Computed values

compound & theory & remark & activation barrier from the separately adsorbed reactants [eV] \\
\hline
CH$_3$OH* + F* → CH$_3$O* + HF* on Mo(111) & r2SCAN+rVV10//rev-vdW-DF2 & the same calculation in rev-vdW-DF2 missed its lab check; a lower minimum lies just before the saddle; the top lies below the separated reactants or products & 0.31 \\
the reaction CHC(CH)O* + O* → CHC(C)O* + OH* on Ru(10-15) & RPBE//rev-vdW-DF2 & - & 1.73 \\